With r2SCAN+rVV10, we obtain for Ge17Te2 (R-3m) a formation energy per atom of 0.03 eV per atom. With r²SCAN, we obtain for silver chromium oxide (AgCr<sub>2</sub>O<sub>4</sub>) (Fd-3m, #227) a formation energy per atom of -1.78 eV per atom. Calculations on As1 O5 V1 (P2<sub>1</sub>/c, #14) with r2SCAN+rVV10 yield a formation energy per atom of -1.88 eV per atom. Calculations on calcium bismuth sulfide (Ca<sub>6</sub>Bi<sub>2</sub>S<sub>3</sub>) (C2/m, #12) with r2SCAN+rVV10 yield a formation energy per atom of -1.66 eV per atom.